DFT results

r2SCAN+rVV10 gives CsBSe3 (space group Cc) a closest B–Se contact distance of 2.04 Å and a closest Cs–Se contact distance of 3.61 Å.